First-principles data

With r2SCAN+rVV10, we obtain for a film of TaAs<sub>2</sub> (20-1) (C2/m) on Ga<sub>2</sub>AsP (100) (P-4m2) [zincblende (110)] a d<sub>min</sub> (film–substrate) of 2.33 Å and an interface dipole Δ of 0.966 eV. Calculations on Al (100) (Fm-3m) on a SrZrO<sub>3</sub> (010) (Pnma) substrate with r2SCAN+rVV10 with HSE06 band edges (remark: this method failed a lab check: a barrier's change between two metals on one substrate) yield a Schottky barrier Φ<sub>n</sub> of 1.13 eV and a Schottky barrier Φ<sub>p</sub> of 4.17 eV. With r2SCAN+rVV10, we obtain for a film of Sr<sub>3</sub>Ti<sub>2</sub>O<sub>7</sub> (001) (I4/mmm) on Zn<sub>2</sub>SnO<sub>4</sub> (001) (Imma) [spinel (100)] a work of separation of 1.43 J/m², a d<sub>min</sub> (film–substrate) of 1.94 Å and an interface dipole Δ of -2.12 eV. Calculations on a film of Ba<sub>3</sub>MgNb<sub>2</sub>O<sub>9</sub> (11-20) (P-3m1) on Ca<sub>2</sub>Ta<sub>2</sub>O<sub>7</sub> (110) (Fd-3m) with r2SCAN+rVV10 yield a work of separation of 1.42 J/m², a d<sub>min</sub> (film–substrate) of 1.89 Å and an interface dipole Δ of -0.699 eV. Calculations on a film of NbRu (101) (P4/mmm) on BaO (100) (Fm-3m) with r2SCAN+rVV10 yield a d<sub>min</sub> (film–substrate) of 1.94 Å and an interface dipole Δ of 3.61 eV. With r2SCAN+rVV10, we obtain for MoSTe on phosphorene an adhesion energy of 19.0 meV Å⁻², an interlayer distance d of 3.72 Å and an interface dipole Δ of -0.128 eV. Calculations on a film of PrOI (001) (P4/nmm) on MoSe<sub>2</sub> (0001) (P6<sub>3</sub>/mmc) with r2SCAN+rVV10 yield a work of separation of 0.254 J/m², a d<sub>min</sub> (film–substrate) of 3.87 Å and an interface dipole Δ of -0.119 eV. With r2SCAN+rVV10, we obtain for P6/mmm YSi2(10-11) on Fm-3m HoS(100) a work of separation of 1.25 J/m², a d<sub>min</sub> (film–substrate) of 2.81 Å and a work function of the film minus that of the substrate of 1.62 eV. With r2SCAN+rVV10, we obtain for the Ru (0001)/HfO<sub>2</sub> (210) (polar orthorhombic hafnia type) interface an equilibrium interfacial distance d<sub>0</sub> of 1.78 Å. Calculations on ScO2 in C2/m with r2SCAN yield a crystallographic density D<sub>x</sub> of 4.04 g cm⁻³, an energy above the convex hull of competing phases of 77 meV per atom and a cohesive energy of 6.38 eV atom⁻¹. With r2SCAN with HSE06 band edges, we obtain for a film of AuGa<sub>2</sub> on GaSb (110) (remark: this method failed a lab check: a barrier's change between two contacts on one III–V crystal; this method failed a lab check: a barrier's change between two nitrides or other such compounds on Si or Ge) a Schottky barrier Φ<sub>n</sub> of 0.411 eV and a Schottky barrier Φ<sub>p</sub> of 0.126 eV. With HSE06 with r2SCAN's spin-orbit shift, we obtain for the 2D heterostructure CF/HfNI a calculated E<sub>g</sub>(bottom layer) of 1.37 eV and a calculated E<sub>g</sub>(top layer) of 4.91 eV.